## Ta5W4Mo [P4/mmm]
EAM (force field) results
remark: without LO-TO splitting
highest-frequency Γ mode without LO–TO splitting: 204 cm^-1

## Mn4CoAl5 [P4/mmm], (1 1 0) facet, 3.9-Å-thick slab
r²SCAN results
density of states N(E) averaged over approximately E_F ± 0.2 eV: 0.560 states/eV per atom
spin polarization near the Fermi level: -37.55 %
maximum site-projected spin moment: 3.898 Bohr magnetons